| crystal | case | functional | remark | ¹⁷O C_Q [MHz] |
|---|---|---|---|---|
| amorphous InGaZnO4 of low density (5.24 g/cm³) | O atom (bonded to 2 In and 1 Ga at 1.82 to 2.09 Å), defect-free, quenched sample 8 | LAK on r2SCAN geometries | such values missed their lab check; a learned potential made the glass | 5.28 |